DFT results

rev-vdW-DF2 gives CH2C(O)CHCCHC adsorbed on the Rh(111) surface a minimum adsorbate–surface C–Rh distance of 1.95 Å, a minimum adsorbate–surface O–Rh distance of 2.04 Å, a maximum C-C bond length within the adsorbate of 1.47 Å and a C–O bond distance in the adsorbate of 1.31 Å.